When an isolated slab with 8 metal-atom layers built from bulk P42/nmc ZrO2 in the (100) orientation (indexed in a 3.6 × 3.6 × 5.2 Å basis, double-sided H2O adsorption, 1 per side per 37 Å² cell) is calculated with r2SCAN+rVV10 (remark: not checked against measurements; it may have no barrier to the lower form; only metastable), the average surface M–O_3c bond length is 2.11 angstrom, the Bader partial charge averaged over surface oxygen atoms bridging 3 cations is -1.31 e, the average M–OH bond length for surface OH coordinated to 1 cation is 2.03 angstrom, the mean net Bader charge of OH attached to 1 cation at the surface is -0.68 e, the average M–OH bond length for surface OH coordinated to 2 cations is 2.20 angstrom and the ⟨q_Bader⟩ of μ_2-OH at the surface is -0.70 e.
When the formation of the [Ta(O2)(OH)4(H2O)]⁻ anion by H⁺ release from aqueous [Ta(O2)(OH)3(H2O)2] (ligand, in any protonation state: peroxide) is calculated with PBE0-D3(BJ)/SMD//B3LYP-D4 with 12 explicit outer waters (remark: the same calculation in ωB97M-V/SMD missed its lab check; the method's mean absolute error on like measurements is 2.2 log units), the pKa value at 25 °C is 3.7.
We ran LAK on r2SCAN geometries on an O atom (neighbours Zn at 2.02 Å (which has 4 O), Zn at 2.11 Å (3 O), In at 2.21 Å (5 O), In at 2.29 Å (5 O); 2.33 Å from the defect) at an O vacancy (charge +1; the missing O was bonded to 1 In and 3 Zn; nearest metals Zn at 1.7 Å, Zn at 2.3 Å, Zn at 2.4 Å, In at 2.6 Å and Zn at 3.3 Å) in amorphous In-Zn mixed oxide with a molar In-to-Zn ratio of 1:5 (remark: a learned potential made the glass; this form is never the stable one in HSE06) and found that its s-orbital spin population in the atom's PAW sphere is 0.010 electrons and its p-electron spin moment of the atom within its PAW sphere is 0.090 electrons.
When wurtzite Al0.75Sc0.25N with Si on 6.25% of the cation sites and compensating vacancies on 2.08% of the cation sites ((0001) film at +2% biaxial strain, one quasi-random Al32Sc12Si3N48 cell, single domain) is calculated with PBEsol (remark: the same calculation in r2SCAN+rVV10 missed its lab check), the piezoelectric strain coefficient d33,f of a clamped thin film, normal to the film plane is 18.96 pm/V.
When the reaction C3H9OSi* + H* → C3H10OSi at a full inhibitor layer of (diethylamino)trimethylsilane (bound by SiMe3(NEt2) + H* → SiC3H9* + C4H11N; 2.5 per nm²) on amorphous HfO2 with 6.7 OH/nm² (in-plane cell area 1.19 nm²) is calculated with transition-state theory on r2SCAN+rVV10 (remark: this method missed its lab check on layers' densities and losses; one patch of a glass that a learned potential made), the Arrhenius activation energy of the forward reaction at 250 °C is 1.18 eV, the log10 of the forward Arrhenius prefactor in s⁻¹ at 250 °C is 13.6, the common logarithm of the forward-reaction rate coefficient in s⁻¹ at 250 °C is 2.3, the log10 kr (reverse reaction, kr in s⁻¹) at 250 °C is 12.1, the Arrhenius activation energy for desorption of the gaseous product at 250 °C is 0.80 eV and the log10 of the product desorption prefactor in s⁻¹ (250 °C) is 18.0.
When the etch step (*O)2SiF2 + HCl(g) → (*O)SiClF2 + *OH (HCl breaking the Si-O back bond) on amorphous SiO2 with 4.1 OH per nm² (at a site where one Si atom starts bonded to F at 1.58, F at 1.58, O at 1.59, O at 1.61 Å, 1.45 nm² cell) is calculated with RPBE//r2SCAN+rVV10 (remark: r2SCAN+rVV10 missed its lab check on barriers; one patch of a glass that a learned potential made; one site of one small amorphous model; the reference surface relaxed to a lower form; the surface is metastable, as it has a lower form), the intrinsic barrier from the adsorbed state is 1.57 eV, the relative energy of the transition state, with the separated reactants as zero is 1.52 eV and the reverse barrier is 0.93 eV.
When a surface Ga atom (bonded to 3 N, and to C of the adsorbate; 0.2 Å above the adsorbate-free surface's top heavy atom) beside reacted InMe3 (split into CH3In (on Ga and N), CH3 (on N) and CH3 (on Ga)) on bare (10-10) face of GaN (at a coverage of 1.01/nm²) is calculated with r2SCAN ΔSCF on r2SCAN+rVV10 geometries (remark: its lab check passed, but had no case like this; other products may be lower), the ΔEB(Ga 2p3/2) relative to the substrate line is -0.53 eV, the initial-state contribution to the Ga 2p3/2 core-level shift relative to the substrate peak is -0.62 eV and the relaxation contribution to the Ga 2p3/2 chemical shift with respect to the substrate peak is 0.09 eV.
We ran DLPNO-CCSD(T)/CBS//B3LYP-D4 plus ωB97M-V/SMD solvation on the reaction HCl + Ti(OH)3(NH2) → NH3 + TiCl(OH)3 in aqueous solution (un-ionized molecules at 1 M in pure water, without explicit solvation) (remark: checked against only a few measurements) and found that its change in Gibbs energy on reaction at 25 °C is -21.1 kJ mol⁻¹.